Computed values

| Compound | Symmetry | System | Functional | Result |
|---|---|---|---|---|
| Nb₃Cr₂ | P4/mmm, tetragonal | - | mBEEF | volume 15.0 Å³ per atom |
| IrWO₄ | I4₁md, tetragonal | - | PBEsol | volume 11.0 Å³ per atom |
| ordered Sn₀.₇₅Ge₀.₂₅Te | P2/c, monoclinic | -3% uniaxial strain parallel to [001] | mBJ | reflectance at 589 nm 71.50 %; refractive index at 589 nm 3.487; extinction coefficient at 589 nm 5.367; refractive index at 193 nm 1.356; extinction coefficient at 193 nm 1.794 |
| Nb₃CAs | Cmcm, orthorhombic | constrained to the V₃CAs lattice | PBEsol | elastic Debye temperature 563.7 K |